First-principles data

(001) SrMo5O8 surface [P21/c, no. 14]
functional: r2SCAN
surface energy: 1.12 J/m2

(11-21) La3Pt2Au3Bi surface [P-62m, no. 189], alternative termination
functional: PBEsol
surface energy: 0.90 J/m2